Computed values

We ran r²SCANh on Li15Sb2As3 (space group C2/m) and found that its theoretical smallest direct band-gap energy E_g,dir is 2.01 eV, its theoretical fundamental gap including spin–orbit effects is 1.59 eV, its volumetric mass density is 3.06 g/cm3 and its decomposition energy (negative if stable) is 29 meV/atom.

When PdHfS2 (space group Pnma) is calculated with r²SCAN, the mean atomic volume is 18.5 A^3/atom.